Simulation summary

| Formula | Symmetry | System | Method | Remark | Result |
|---|---|---|---|---|---|
| r-TiO2 (rutile phase) | - | (100) film at +2% biaxial strain, space group Pnn2, the ideal rutile cell's axes | DFT (LDA) | the same calculation in r2SCAN+rVV10 missed its lab check; functionals disagree on how polar it is; the cell is polar, so this may be a frozen ferroelectric's response; r2SCAN+rVV10 missed a lab check of how strain shifts anatase's soft mode; undoped rutile TiO2 comes out much too soft | soft-mode frequency along a 122 cm-1; soft-mode frequency along b 84 cm-1; soft-mode frequency along c 67 cm-1; soft-mode share of the ionic permittivity along a 0.98; soft-mode share of the ionic permittivity along b 0.99; soft-mode share of the ionic permittivity along c 1 |
| gaseous Co(SiCl3) | - | name: (trichlorosilyl)cobalt | ωB97M-V//ωB97X-D3(BJ) | not checked against measurements; spin-contaminated | vertical electron affinity 1.40 eV |
| [1-210] symmetric tilt grain boundary with (10-14) boundary plane in hcp Zr | - | - | DFT-r2SCAN | not checked against measurements; r2SCAN puts another bulk phase lower; the work of separation may be too high; may not be converged; may depend on the cell's size; the boundary is a wide layer | work of separation 3.07 J/m² |
| PH3 adsorbate on a free graphene layer | - | molecularly adsorbed at 0.77 per nm² | r²SCAN+rVV10 | - | shortest nonbonded distance from adsorbate P to surface C 3.39 Å; largest change in P-H bond length on adsorption 0.001 Å |
| rutile TiO2 with 1 Zn for Ti and 1 O vacancy in 8 formula units | - | lowest arrangement found, stress-free, space group Cm, the ideal rutile cell's axes a ≤ b | DFT-PBEsol | not checked against measurements; undoped rutile TiO2 comes out much too soft; includes local shifts around the defects | mean polar displacement of Ti along a 0.001 Å; mean polar displacement of Ti along b 0.001 Å; mean polar displacement of Ti along c 0.110 Å |
| gas-phase reaction BCl2(OiPr) → BCl2 + OiPr | - | - | ωB97M-V//PBE0-D3(BJ) | not checked against measurements | bond dissociation enthalpy at 298 K 579.8 kJ/mol; Gibbs energy of reaction at 298 K and 1 bar 525 kJ/mol; Gibbs energy of reaction at 500 K and 1 bar 487 kJ/mol; Gibbs energy of reaction at 700 K and 1 bar 449 kJ/mol |
| am-SiO2 with a surface OH concentration of 4.1 per nm² | - | N atom (bonded to 2 C and Zr, and to Si of the surface) of intact adsorbed Zr(NMe2)4, surface coverage 0.69 nm⁻² | HSE06 ΔSCF on r²SCAN+rVV10 geometries | not checked against measurements; one small patch, and a learned potential made the glass; the surface is metastable, as it has a lower form; at best metastable, as a reacted form is lower | core-level N 1s binding-energy shift (relative to N bonded to 2 C and Zr in gaseous Zr(NMe2)4) 0.95 eV |
| P-4m2 Si3Ge doped with 1.5×10²¹ cm⁻³ B (12.5% of the Ge sites) | - | ordered alloy, neutral dopants in a periodic supercell, undoped r2SCAN lattice parameters, without SOC | DFT-r2SCAN | the same calculation in HSE06 missed its lab check | optical effective mass of the holes 0.377 m_e; unscreened plasma energy 2.35 eV |
| a 3-atom Ru cluster on bare IrO2(110) | - | lowest heaped or upright form | r²SCAN+rVV10 | the thin slab distorts | shortest Ru-Ru distance within the cluster 2.30 Å; shortest distance to a surface O atom 1.93 Å; net Bader charge on the cluster 1.25 e; net Hirshfeld spin moment on the cluster 2.5 μB; adhesion energy against the free cluster frozen in this shape (positive if bound) 7.56 eV |
| bond-breaking step HCN* → CH* + N* on fluorine-precovered ruthenium (0001), 7.9 F nm⁻² | - | surface cell area 1.02 nm² | r²SCAN+rVV10//rev-vdW-DF2 | not checked against measurements | reaction energy (each species adsorbed separately) -1.40 eV |
| YAl3N4 | Cm | point defect C_i, ordered alloy | DFT-HSE06 | a lower state may be missing; this method missed its lab check | highest stable charge 4 e; lowest stable charge -2 e |
| the gas-phase dissociative ionization e⁻ + WCl3(NH2) → WCl2(NH2)⁺ + Cl + 2 e⁻ | - | - | CCSD(T)//ωB97X-D3(BJ) | not checked against measurements; a ground state's spin is unsure | thermochemical threshold energy at 0 K 11.37 eV |
| gas-phase reaction InH2(OEt) → InH2(OH) + C2H4 | - | - | ωB97M-V//PBE0-D3(BJ) | not checked against measurements | reaction enthalpy at 298 K 51.2 kJ/mol; Gibbs energy of reaction at 298 K and 1 bar 8 kJ/mol; Gibbs energy of reaction at 500 K and 1 bar -22 kJ/mol; Gibbs energy of reaction at 700 K and 1 bar -52 kJ/mol |
| monoclinic HfO2(010) between TiN(001) electrodes with 7.5 more O per nm² | - | mean line of the regular N atoms inside the electrode in a stack | PBEsol ΔSCF on r²SCAN geometries | one small model of the interface | core-level N 1s binding energy (from the Fermi level, calibrated to one measured line) 397.29 eV |
| RhSi (rhodium silicide) | Pnma | (201) face, outer planes as cut: Si/Si/Rh/RhSi at depths of 0.0/0.4/0.7/1.0 Å, axes: 5.6 × 3.1 × 6.4 Å | optB88-vdW//rev-vdW-DF2 | not checked against measurements | work function 5.1 eV |
| Rh(111) with its terrace covered by 1.0 Br per nm² | - | etch step *RhBr + *Br → RhBr2(g) (the Rh is an adatom, and takes Br from the terrace), 0.99 nm² surface cell | r²SCAN+rVV10 | not checked against measurements; r2SCAN+rVV10's magnetism here may be an artefact | reaction energy (to the adsorbed products, before desorption) -0.21 eV |
| hydroxylated (-111) surface of monoclinic ZrO2 with 2.3 terminal OH/nm², 2.3 bridging OH/nm² and 2.3 H2O/nm² | - | band of the scissor of OH2 bonded to Zr (3 modes per cell), cell area 1.3 nm² | DFT-PBEsol | not checked against measurements; rough, from few k-points | infrared intensity (per cell, summed over both in-plane directions) 230 km/mol |
| CH3F* → CH3* + F* on the N-terminated ε-TaN(10-11) surface | - | - | rev-vdW-DF2 | a structure isn't fully relaxed | C-F distance in the transition state (breaking bond) 1.88 Å; magnitude of the transition state's imaginary frequency (rigid slab) 342 cm-1; net Bader charge on the adsorbate in the transition state -0.35 e; zero-point correction to the forward barrier -0.11 eV |
| removal of one fluorine atom from an isolated LaFCl2 molecule to leave LaCl2 | - | - | PBE0-D3(BJ)//ωB97X-D3(BJ) | not checked against measurements | bond dissociation energy at 0 K 6.62 eV |
| gas-phase reaction Al(CH3CH(CH2)CH3)2(MeCp) → Al(CH3CH(CH2)CH3)(CH3CHCH2)(MeCp) + CH3 | - | - | a collision-limit estimate on PBE0-D3(BJ) with Lindemann falloff | not checked against measurements | log10 of an upper bound on the rate constant in s⁻¹ (300 °C, in 100 Pa of N2) -10.0 |
| NH2/NH-terminated β-Si3N4(0001) (6.0 NH2 nm⁻², 6.0 NH nm⁻²) | - | band of the symmetric N-H stretch of weakly hydrogen-bonded NH2 bonded to Si (2 modes per cell) at the reacting site after the step N-H* + Hf(MeCp)2Me(OMe) → N-Hf(MeCp)2(OMe)* + CH4, cell area 1.5 nm² | DFT-PBEsol | not checked against measurements; the product may have lower forms | infrared intensity (per cell, field normal to the surface) 3.4 km/mol |
| reaction dmap* + NH3* → Hdmap* + NH2* on Ni(111) | - | Hdmap: 1-dimethylamino-2-propanol, dmap: 1-dimethylamino-2-propoxide | harmonic transition-state theory on RPBE//rev-vdW-DF2 | - | log10 of the forward rate constant in s⁻¹ (200 °C, per site at unit coverages) 0.5; log10 of the forward rate constant in s⁻¹ (300 °C, per site at unit coverages) 2.5; log10 of the forward rate constant in s⁻¹ (400 °C, per site at unit coverages) 3.9; log10 of the backward rate constant in s⁻¹ (300 °C, per site at unit coverages) 7.7 |
| removal of one bromine atom from an isolated IrClBr molecule to leave IrCl | - | - | PBE0-D3(BJ)//ωB97X-D3(BJ) | not checked against measurements; includes a large, rough spin-orbit shift | bond dissociation energy at 0 K 3.52 eV |
| CH3CH2C(O)CHCHCHCHCH* + O* → CH3CH2C(O)CHCHCCHCH* + OH* step on the (110) surface of Mo | - | - | rev-vdW-DF2 | - | C-H distance in the transition state (breaking bond) 1.45 Å; H-O distance in the transition state (forming bond) 1.22 Å; magnitude of the transition state's imaginary frequency (rigid slab) 1347 cm-1; net Bader charge on the adsorbate in the transition state -2.82 e; zero-point correction to the forward barrier -0.07 eV |